Simulation summary

Ru2Al3 [I4/mmm, tetragonal]
functional: r²SCAN
density of states within about 0.2 eV of the Fermi level: 0.240 states/eV per atom